Calculated properties

HSE06 ΔSCF on r²SCAN+rVV10 geometries predicts that an O atom (bonded to C, and to 2 Hf of the surface) of intact adsorbed CoCp(CO)2 on bare m-HfO2(001) surface (adsorbate coverage of 0.95 per nm²) (remark: its lab check passed, but had no case like this; the surface is metastable, as it has a lower form; a bond of the surface opens; less sure, as electrons probably drifted into a level that the hole pulls down) has a core-level O 1s binding energy (from the vacuum level of the adsorbate-free surface, calibrated to one measured line) of 537.63 eV and a core-level O 1s binding-energy shift (relative to the substrate's own line) of 1.58 eV.
HSE06 ΔSCF on r²SCAN+rVV10 geometries gives a surface O atom (bonded to 3 Zn, and to Al of the adsorbate; 0.1 Å above the adsorbate-free surface's top heavy atom; O-Zn 2.00 to 2.12 Å, O-adsorbate Al 1.81 Å) beside the adsorbed product of the step AlMe2(OiPr) → AlMe(OiPr)* + Me* on wurtzite (B4) ZnO with a bare (10-10) surface (adsorbate coverage of 0.75 per nm²) (remark: its lab check passed, but had no case like this; the product may have lower forms) a core-level O 1s binding energy (from the vacuum level of the adsorbate-free surface, calibrated to one measured line) of 535.53 eV and a core-level O 1s binding-energy shift (relative to the substrate's own line) of 0.16 eV.